DFT results

crystal & symmetry & theory & remark & net magnetic moment μ [Bohr magnetons per atom] \\
\hline
Hf4Cd2O & C2/m & r²SCAN & - & 0.00 \\
monoclinic LiInGe$_{2}$Se$_{6}$ & Cc, no. 9 & HSEsol & - & 0.00 \\
MnTa3Se8 & P-3m1 & r²SCAN+rVV10 & the magnetic order is undecided & 0.00 \\
tetragonal Mn$_{12}$Ge$_{5}$ (manganese germanide) & I4/m, no. 87 & r²SCAN & - & 0.87 \\
tetragonal Ag$_{2}$HgGeSe$_{4}$ & I$\bar{4}$, no. 82 & r²SCAN & - & 0.00 \\
rhombohedral Li$_{5}$Tl$_{2}$ intermetallic & R$\bar{3}$m, no. 166 & r²SCAN & - & 0.00 \\
rhombohedral AlSiAs & R3m, no. 160 & r²SCAN & - & 0.00 \\
hexagonal Cs$_{6}$ScS$_{4}$ (cesium scandium sulfide) & P6$_{3}$mc, no. 186 & r²SCAN+rVV10 & - & 0.00 \\
hexagonal Ni$_{6}$Ge$_{2}$B & P$\bar{6}$2m, no. 189 & r²SCAN & - & 0.00 \\
CsGaSe3 & P21/c & r²SCAN+rVV10 & - & 0.00 \\
cubic Tb$_{4}$GaS$_{3}$ (terbium gallium sulfide) & Pm$\bar{3}$m, no. 221 & r²SCAN & 4f moments left out & 0.00 \\
orthorhombic Ti$_{6}$MoCo$_{5}$ intermetallic & Immm, no. 71 & r²SCAN & - & 0.25 \\
tetragonal Tm$_{5}$Ni$_{2}$Pd intermetallic & I4/mcm, no. 140 & r²SCAN & 4f moments left out & 0.00 \\
Na2O & Fm-3m & r²SCANh & - & 0.00 \\
MgCd2O3 & Cmc21 & r²SCAN & - & 0.00 \\
Ba3NbO6 & P1 & r²SCAN+rVV10 & the magnetic order is undecided & 0.10 \\
monoclinic Li$_{4}$PbMnO$_{6}$ (lithium lead manganese oxide) & C2/c, no. 15 & r²SCAN+U & - & 0.00 \\
olivine-type Mg$_{2}$SnS$_{4}$ & - & r²SCAN & - & 0.00 \\
rhombohedral Ir$_{3}$Pt intermetallic & R$\bar{3}$m, no. 166 & vdW-DF3-opt2 & - & 0.00 \\
Rb2AlF5 & P4/mmm & rev-vdW-DF2 & - & 0.00 \\
tetragonal Sr$_{2}$ZnAl$_{7}$ intermetallic & P4mm, no. 99 & r²SCAN & - & 0.00 \\
NP-LaPdSn & - & r²SCAN+rVV10 & - & 0.00 \\
tetragonal ordered Sr$_{0.75}$Ca$_{0.25}$O & I4/mmm, no. 139 & r²SCAN & - & 0.00 \\
trigonal Bi$_{2}$SbTe$_{3}$ & P$\bar{3}$m1, no. 164 & rev-vdW-DF2 & - & 0.00 \\